{"compound": "Pd5ZnBi", "space_group": "P4/mmm", "method": "PET-MAD-S 1.6 (machine-learned potential)", "C44 [GPa]": 56.95, "isotropic Poisson ratio (VRH)": 0.356, "longitudinal sound speed in the polycrystalline material [km/s]": 4.018, "isotropic aggregate VS [km/s]": 1.902, "elastic Debye temperature θD [K]": 247.3}
{"compound": "CsInCdCl₆", "space_group": "P312, trigonal", "system": "fixed CsGaCdCl₆ cell", "method": "PET-OMAD-S (machine-learned potential)", "C44 [GPa]": 8.17, "isotropic Poisson ratio (VRH)": 0.374, "longitudinal sound speed in the polycrystalline material [km/s]": 2.998, "isotropic aggregate VS [km/s]": 1.346, "elastic Debye temperature θD [K]": 143.6}
{"compound": "ZnInAsS", "space_group": "R3m", "method": "GGA-PBEsol", "C44 [GPa]": 23.85, "isotropic Poisson ratio (VRH)": 0.308, "longitudinal sound speed in the polycrystalline material [km/s]": 4.405, "isotropic aggregate VS [km/s]": 2.322, "elastic Debye temperature θD [K]": 268.1}
{"compound": "MnSi", "space_group": "Pm-3m", "method": "DFT-LDA", "C44 [GPa]": 135.6, "isotropic Poisson ratio (VRH)": 0.301, "longitudinal sound speed in the polycrystalline material [km/s]": 7.966, "isotropic aggregate VS [km/s]": 4.248, "elastic Debye temperature θD [K]": 646.7, "lab value": "MnSi (phase not stated): Debye temperature = 660 K (from elastic constants, calculated from measured elastic constants)"}
{"compound": "Sn₂Ge₃S₂Se₃", "space_group": "R3m, rhombohedral", "method": "PET-OMat-S (machine-learned potential)", "C44 [GPa]": 25.93, "isotropic Poisson ratio (VRH)": 0.253, "longitudinal sound speed in the polycrystalline material [km/s]": 3.410, "isotropic aggregate VS [km/s]": 1.961, "elastic Debye temperature θD [K]": 223.3}
{"compound": "KIrS₂", "space_group": "P6₃/mmc, hexagonal", "method": "PET-OMat-S (machine-learned potential)", "C44 [GPa]": 27.92, "isotropic Poisson ratio (VRH)": 0.285, "longitudinal sound speed in the polycrystalline material [km/s]": 4.274, "isotropic aggregate VS [km/s]": 2.345, "elastic Debye temperature θD [K]": 284.9}
{"compound": "NbCo2Cu3Al2", "space_group": "P3m1", "method": "SevenNet-0 (machine-learned potential)", "C44 [GPa]": 37.58, "isotropic Poisson ratio (VRH)": 0.403, "longitudinal sound speed in the polycrystalline material [km/s]": 5.378, "isotropic aggregate VS [km/s]": 2.171, "elastic Debye temperature θD [K]": 308.5}
{"compound": "TaW₂", "space_group": "P6₃/mmc, hexagonal", "method": "EAM (force field)", "C44 [GPa]": 84.89, "isotropic Poisson ratio (VRH)": 0.321, "longitudinal sound speed in the polycrystalline material [km/s]": 4.612, "isotropic aggregate VS [km/s]": 2.369, "elastic Debye temperature θD [K]": 302.7}
{"compound": "Y₃Zn₂Ga", "space_group": "P-3m1, trigonal", "method": "SevenNet-0 (machine-learned potential)", "C44 [GPa]": 19.14, "isotropic Poisson ratio (VRH)": 0.357, "longitudinal sound speed in the polycrystalline material [km/s]": 3.977, "isotropic aggregate VS [km/s]": 1.873, "elastic Debye temperature θD [K]": 220.8}
{"compound": "In₂Al₂PSb₃", "space_group": "R3m, rhombohedral", "method": "PET-OMAD-S (machine-learned potential)", "C44 [GPa]": 19.56, "isotropic Poisson ratio (VRH)": 0.305, "Vickers hardness HV from an empirical formula [GPa]": 3.413, "longitudinal sound speed in the polycrystalline material [km/s]": 4.091, "isotropic aggregate VS [km/s]": 2.168, "elastic Debye temperature θD [K]": 233.9}
{"compound": "NiCoSi", "space_group": "P4/nmm, tetragonal", "system": "fixed RuCoSi cell", "method": "MACE-MPA-0 (machine-learned potential)", "C44 [GPa]": 36.71, "isotropic Poisson ratio (VRH)": 0.365}
{"compound": "Nb₃Mn₂Pd", "space_group": "P4/mmm, tetragonal", "method": "MACE-MPA-0 (machine-learned potential)", "C44 [GPa]": 41.07, "isotropic Poisson ratio (VRH)": 0.385, "longitudinal sound speed in the polycrystalline material [km/s]": 5.532, "isotropic aggregate VS [km/s]": 2.389, "elastic Debye temperature θD [K]": 323.3}
{"compound": "NdZnIn3", "space_group": "I4mm", "method": "PET-OMat-S (machine-learned potential)", "C44 [GPa]": 12.15, "isotropic Poisson ratio (VRH)": 0.388, "longitudinal sound speed in the polycrystalline material [km/s]": 3.096, "isotropic aggregate VS [km/s]": 1.325, "elastic Debye temperature θD [K]": 152.3}
{"compound": "Ge₄Sn₂SeTe₅", "space_group": "P3m1, trigonal", "method": "MACE-MPA-0 (machine-learned potential)", "C44 [GPa]": 12.15, "isotropic Poisson ratio (VRH)": 0.304, "longitudinal sound speed in the polycrystalline material [km/s]": 2.787, "isotropic aggregate VS [km/s]": 1.480, "elastic Debye temperature θD [K]": 159.6}
{"compound": "Zn₂HgS₂Te", "space_group": "I-4m2, tetragonal", "method": "Stillinger-Weber (force field)", "C44 [GPa]": 35.12, "isotropic Poisson ratio (VRH)": 0.334, "longitudinal sound speed in the polycrystalline material [km/s]": 4.546, "isotropic aggregate VS [km/s]": 2.271, "elastic Debye temperature θD [K]": 261.2}
{"compound": "Sc₄RhPd₂Ga", "space_group": "R-3m, rhombohedral", "method": "MACE-MPA-0 (machine-learned potential)", "C44 [GPa]": 35.05, "isotropic Poisson ratio (VRH)": 0.322, "longitudinal sound speed in the polycrystalline material [km/s]": 4.771, "isotropic aggregate VS [km/s]": 2.446, "elastic Debye temperature θD [K]": 310.9}
{"compound": "GaAl₃SbAs₃", "space_group": "P3m1, trigonal", "method": "GGA-PBEsol", "C44 [GPa]": 28.01, "isotropic Poisson ratio (VRH)": 0.278, "Vickers hardness HV from an empirical formula [GPa]": 5.099, "longitudinal sound speed in the polycrystalline material [km/s]": 5.094, "isotropic aggregate VS [km/s]": 2.827, "elastic Debye temperature θD [K]": 323.1}
{"compound": "Ga₂InNAs₂", "space_group": "P3m1, trigonal", "method": "PET-OMat-S (machine-learned potential)", "C44 [GPa]": 23.66, "isotropic Poisson ratio (VRH)": 0.413, "Vickers hardness HV from an empirical formula [GPa]": 1.743}
{"compound": "In₇GaP₅Sb₃", "space_group": "R3m, rhombohedral", "method": "PET-MAD-S 1.6 (machine-learned potential)", "C44 [GPa]": 23.56, "isotropic Poisson ratio (VRH)": 0.294, "Vickers hardness HV from an empirical formula [GPa]": 4.025, "longitudinal sound speed in the polycrystalline material [km/s]": 4.222, "isotropic aggregate VS [km/s]": 2.280, "elastic Debye temperature θD [K]": 248.9}
{"compound": "Fe3RhSi4", "space_group": "R3", "method": "PET-OMat-S (machine-learned potential)", "C44 [GPa]": 105.8, "isotropic Poisson ratio (VRH)": 0.261, "longitudinal sound speed in the polycrystalline material [km/s]": 7.126, "isotropic aggregate VS [km/s]": 4.051, "elastic Debye temperature θD [K]": 592.2}
{"compound": "ScNi₂Cd", "space_group": "Fm-3m, cubic", "method": "GGA-PBEsol", "C44 [GPa]": 70.00, "isotropic Poisson ratio (VRH)": 0.374}
{"compound": "Nb₄InGaC₂", "space_group": "P-6m2, hexagonal", "method": "PET-MAD-S 1.6 (machine-learned potential)", "C44 [GPa]": 98.72, "isotropic Poisson ratio (VRH)": 0.259, "longitudinal sound speed in the polycrystalline material [km/s]": 5.752, "isotropic aggregate VS [km/s]": 3.282, "elastic Debye temperature θD [K]": 438.8}
{"compound": "USi₃", "space_group": "Pm-3m, cubic", "method": "HSE", "C44 [GPa]": 102.7, "isotropic Poisson ratio (VRH)": 0.243, "longitudinal sound speed in the polycrystalline material [km/s]": 5.660, "isotropic aggregate VS [km/s]": 3.297, "elastic Debye temperature θD [K]": 433.7}
{"compound": "Ga₂Al₂B₃Sb₇", "space_group": "R3m, rhombohedral", "method": "MACE-MPA-0 (machine-learned potential)", "C44 [GPa]": 25.55, "isotropic Poisson ratio (VRH)": 0.313, "Vickers hardness HV from an empirical formula [GPa]": 4.138, "longitudinal sound speed in the polycrystalline material [km/s]": 4.397, "isotropic aggregate VS [km/s]": 2.293, "elastic Debye temperature θD [K]": 262.9}
{"compound": "TaIrNi2", "space_group": "P4/mmm", "method": "SevenNet-l3i5 (machine-learned potential)", "C44 [GPa]": 78.66, "isotropic Poisson ratio (VRH)": 0.380, "longitudinal sound speed in the polycrystalline material [km/s]": 4.769, "isotropic aggregate VS [km/s]": 2.100, "elastic Debye temperature θD [K]": 296.6}
{"compound": "SrPtCd₆", "space_group": "P4/mmm, tetragonal", "method": "MACE-MPA-0 (machine-learned potential)", "C44 [GPa]": 11.64, "isotropic Poisson ratio (VRH)": 0.370, "longitudinal sound speed in the polycrystalline material [km/s]": 2.595, "isotropic aggregate VS [km/s]": 1.178, "elastic Debye temperature θD [K]": 133.4}
{"compound": "IrRh₆Cd", "space_group": "P4/mmm, tetragonal", "method": "r²SCAN", "C44 [GPa]": 140.6, "isotropic Poisson ratio (VRH)": 0.281, "longitudinal sound speed in the polycrystalline material [km/s]": 5.589, "isotropic aggregate VS [km/s]": 3.087, "elastic Debye temperature θD [K]": 421.1}
{"compound": "Cs₂Rb₂KCuAs₂", "space_group": "R-3m, rhombohedral", "method": "MACE-MPA-0 (machine-learned potential)", "C44 [GPa]": 3.12, "isotropic Poisson ratio (VRH)": 0.334, "longitudinal sound speed in the polycrystalline material [km/s]": 2.282, "isotropic aggregate VS [km/s]": 1.139, "elastic Debye temperature θD [K]": 114.0}
{"compound": "Mn₂Rh₃Ge", "space_group": "P-3m1, trigonal", "system": "P = 6 GPa", "method": "MACE-MPA-0 (machine-learned potential)", "C44 [GPa]": 65.71, "isotropic Poisson ratio (VRH)": 0.362, "longitudinal sound speed in the polycrystalline material [km/s]": 5.805, "isotropic aggregate VS [km/s]": 2.699, "elastic Debye temperature θD [K]": 378.0}
{"compound": "MgHgZn₂S₄", "space_group": "I-42m, tetragonal", "method": "MACE-MPA-0 (machine-learned potential)", "C44 [GPa]": 33.46, "isotropic Poisson ratio (VRH)": 0.328, "longitudinal sound speed in the polycrystalline material [km/s]": 4.532, "isotropic aggregate VS [km/s]": 2.295, "elastic Debye temperature θD [K]": 271.3}
{"compound": "CuPdSn₆", "space_group": "R-3, rhombohedral", "system": "fixed CuAuSn₆ cell", "method": "SevenNet-l3i5 (machine-learned potential)", "C44 [GPa]": 7.09, "isotropic Poisson ratio (VRH)": 0.434, "longitudinal sound speed in the polycrystalline material [km/s]": 2.758, "isotropic aggregate VS [km/s]": 0.940, "elastic Debye temperature θD [K]": 108.4}
{"compound": "PdCo₄", "space_group": "I4/m, tetragonal", "method": "PET-OMat-S (machine-learned potential)", "C44 [GPa]": 115.2, "isotropic Poisson ratio (VRH)": 0.298, "longitudinal sound speed in the polycrystalline material [km/s]": 5.305, "isotropic aggregate VS [km/s]": 2.844, "elastic Debye temperature θD [K]": 414.6}